## α-cristobalite SiO2(101) surface with a single-silanol density of 4.9 nm⁻², reaction O-H* + MoCl5 → O-MoCl4* + HCl, 1.63 nm² supercell
r2SCAN+rVV10 results
remark: this method missed its lab check on barriers; a higher saddle may lie on the way; includes a surface proton's move
energy barrier with respect to the adsorbed state: 0.06 eV

## (2×1)-reconstructed Si(100) surface with each dimer atom capped by a single H, etch step (*O)(*Si)(*SiH)SiF + HF(g) + H2O(g) → (*Si)(*SiH)SiF2···*OH + H2O(g) (HF adding across the Si-O back bond, with H2O as the proton's relay; O inserted in one of its back bonds), 1.18 nm² surface cell
RPBE//r2SCAN+rVV10 results
remark: r2SCAN+rVV10 missed its lab check on barriers
reaction barrier measured from the adsorbed initial state: 0.87 eV
barrier height relative to the separated reactants: 0.59 eV
reverse activation energy relative to the adsorbed products: 0.21 eV